Simulation summary

monoclinic InGaAl2N3Sb in #6, lattice parameters set to InGaAl2N3As values by HSE06 -> calculated band gap 0.0 eV
AlGa$_{3}$La$_{2}$Zn$_{4}$ in C222 by HSE06 -> calculated band gap 0.0 eV
Zr5In3 in Cmmm by optPBE-vdW -> calculated band gap 0.0 eV
AgAsCa$_{2}$ in Fm$\bar{3}$m by WC -> calculated band gap 0.0 eV
Mo$_{2}$NiRh in Pmm2, constrained to the Mo$_{2}$IrRh lattice by AM05 -> calculated band gap 0.0 eV
trigonal HfMoSe2Te2 in P-3m1, No. 164, lattice parameters set to HfZrSe2Te2 values by HSE06 (remark: doubtful: the gap is so narrow that the bands may be crossed or inverted) -> calculated band gap 0.1 eV
Pd5PtGe3 in Amm2 by HISS -> calculated band gap 0.0 eV
AlTaTiW in Pmmm by HSE06 -> calculated band gap 0.0 eV